Calculated properties

crystal  symmetry  theory  remark  result
orthorhombic intermetallic BaPtTlSn2  Imm2, no. 44  optB88-vdW  -  DOS near EF (about ±0.2 eV) 0.459 states/eV per atom
V3MoSi2Ge2  Pmm2  PBEsol  -  DOS near EF (about ±0.2 eV) 0.675 states/eV per atom; G_VRH 49.93 GPa; Young's modulus (Voigt–Reuss–Hill average) 137.2 GPa; ν (Hill average) 0.374; speed of sound (longitudinal, polycrystalline) 6.060 km s⁻¹; vt (polycrystal) 2.720 km s⁻¹
trigonal intermetallic Ca2AuZn6  P-3m1, no. 164  r²SCAN+rVV10+SOC  doubtful  DOS near EF (about ±0.2 eV) 0.420 states/eV per atom
monoclinic intermetallic Ti4Mo  C2/m, no. 12  PBEsol  -  DOS near EF (about ±0.2 eV) 1.381 states/eV per atom; G_VRH 47.87 GPa; Young's modulus (Voigt–Reuss–Hill average) 128.1 GPa; unscreened plasma energy averaged over polarisation directions 3.873 eV; orientation-averaged ρλ product 8.523 10⁻¹⁶ Ω m²; ν (Hill average) 0.338